* As₂Se₃ (arsenic triselenide) (C2/m, no. 12), P = 1.5 GPa: B3LYP theoretical bandgap 1.42 eV; vs expt.: As2Se3 (amorphous) at ambient pressure: optical gap = 1.76 eV (300 K, liquid quenched)